Calculated properties

r2SCAN+rVV10 run on C2H4 on α-cristobalite SiO2(101) with 4.9 single silanols per nm², coverage 0.61 per nm², intact finished: shortest nonbonded distance from C of the adsorbed species to H of the substrate surface = 2.38 Å, largest-magnitude change in C-C bond length on adsorption (signed) = 0.004 Å, maximum change in C–H bond length upon adsorption = 0.002 Å
r2SCAN+rVV10 run on CH3 adsorbed on hydroxylated α-Al2O3(0001), with 15.3 bridging OH per nm², coverage 0.73 per nm², intact finished: shortest nonbonded distance from C of the adsorbed species to H of the substrate surface = 2.44 Å, maximum change in C–H bond length upon adsorption = 0.004 Å
r2SCAN+rVV10 run on Cr(CO)6 adsorbed on Si(100)-(2×1), with one H on each dimer atom, coverage 0.85 per nm², intact finished: shortest nonbonded distance from C of the adsorbed species to H of the substrate surface = 2.81 Å
r2SCAN+rVV10 run on adsorbed C2H4 on 4H-SiC(0001):OH with every surface Si site bearing one OH, coverage 1.02 per nm², intact (remark: an idealized termination) finished: shortest nonbonded distance from C of the adsorbed species to H of the substrate surface = 2.53 Å, largest-magnitude change in C-C bond length on adsorption (signed) = 0.001 Å, maximum change in C–H bond length upon adsorption = 0.001 Å
r2SCAN+rVV10 run on CH4-adsorbed hydroxylated anatase TiO2 (001) surface, 4.7 terminal OH groups/nm², coverage 0.78 per nm², intact (remark: the real surface's reconstruction is left out) finished: shortest nonbonded distance from C of the adsorbed species to H of the substrate surface = 2.32 Å, maximum change in C–H bond length upon adsorption = 0.003 Å
r2SCAN+rVV10 run on C2H4 on amorphous Si3N4 (4.3 NH2 and 4.3 NH per nm²), coverage 0.86 per nm², intact (remark: one small patch, and a learned potential made the glass; the surface is metastable, as it has a lower form; at best metastable, as a reacted form is lower in r2SCAN+rVV10) finished: shortest nonbonded distance from C of the adsorbed species to H of the substrate surface = 2.56 Å, largest-magnitude change in C-C bond length on adsorption (signed) = 0.003 Å, maximum change in C–H bond length upon adsorption = 0.003 Å
r2SCAN+rVV10 run on aniline adsorbed on diamond(100)-(2×1), with one H on each dimer atom, coverage 0.99 per nm², intact finished: shortest nonbonded distance from C of the adsorbed species to H of the substrate surface = 2.73 Å